Calculated properties

CsNa$_2$LiF$_4$ (Cmcm) was studied in r2SCAN, where its hole effective mass along [001] equals 2.3 m_e.
Within r²SCAN+rVV10, NH$_4$SbO$_2$ (P2$_1$/c) is found to have a hole effective mass along [010] of 1.3 m_e, a m$_h$ at 15° to [001] of 2.3 m_e and a hole effective mass at 15° from the a* axis of 3.6 m_e.
Rb2CuCl7 (I4/mmm) was studied in r²SCAN+rVV10, where its in-plane (ab) hole effective mass equals 1.3 m_e and its hole effective mass along [001] equals 4.7 m_e.
Within r²SCAN+rVV10, SBr$_4$ (Ama2) is found to have a m$_h$* along a of 0.63 m_e, a hole effective mass along [001] of 3.0 m_e and a hole effective mass along [010] of 24 m_e.
Ca3Ga2P4 (C2/c) was studied in r2SCAN, where its hole eff. mass (13° from ab-plane normal) equals 0.22 m_e, its hole effective mass along [010] equals 0.58 m_e and its m$_h$* (13° from a) equals 0.62 m_e.
RbNiH$_3$ (P6$_3$/mmc) was studied in r2SCAN, where its in-plane (ab) hole effective mass equals 8.9 m_e and its hole effective mass along [001] equals 0.60 m_e.
C$_6$H$_{11}$I$_3$N$_2$ (P-1) was studied in r²SCAN+rVV10, where its effective mass of holes at 6° to the b-axis equals 1.4 m_e, its hole effective mass at 6° from the a* axis equals 14 m_e and its hole eff. mass (13° from ab-plane normal) equals 40 m_e.
Within r²SCAN+rVV10, Ga$_3$AsTe$_3$ (Pmn2$_1$) is found to have a m$_h$* along a of 0.21 m_e and a hole effective mass along [001] of 0.95 m_e.
Within r²SCAN+U, NaV(SO$_4$)$_2$ (R-3) is found to have an in-plane (ab) hole effective mass of 4.2 m_e.
Within r2SCAN, Nd$_3$IrO$_7$ (Pm) is found to have a m$_h$ at 2° to [001] of 2.1 m_e, a hole effective mass along [010] of 3.3 m_e and a hole effective mass at 2° from the a* axis of 9.7 m_e.
CaCu$_2$SiSe$_4$ (I-42m) was studied in r2SCAN, where its in-plane (ab) hole effective mass equals 1.0 m_e and its hole effective mass along [001] equals 0.64 m_e.
Within r²SCAN+U+rVV10, CrV$_{16}$O$_{41}$ (Pmm2) is found to have a hole effective mass along [001] of 8.1 m_e and a m$_h$* along a of 10 m_e.
Ba4In2O7 (Cmcm) was studied in r²SCAN+rVV10, where its m$_h$* along a equals 1.8 m_e and its hole effective mass along [001] equals 2.1 m_e.
BiPtScO$_6$ (P4$_2$nm) was studied in r2SCAN, where its in-plane (ab) hole effective mass equals 2.1 m_e.
Al$_2$O$_3$ (P2$_1$/m) was studied in r2SCAN, where its hole effective mass along [010] equals 6.6 m_e and its m$_h$* (20° from a) equals 45 m_e.
Within r²SCAN+rVV10, Pa2SeCl8 (C2/m) is found to have a hole effective mass along [010] of 8.9 m_e, an effective hole mass 16° away from the [10−1] direction of 13 m_e and a hole effective mass at 22° from the a* axis of 36 m_e.